We ran HSE06 on Ba₂Nb₂O₇ in C2/m, monoclinic (+1.5% uniaxial strain along [010]) and found that its calculated minimum direct energy gap is 5.816 eV.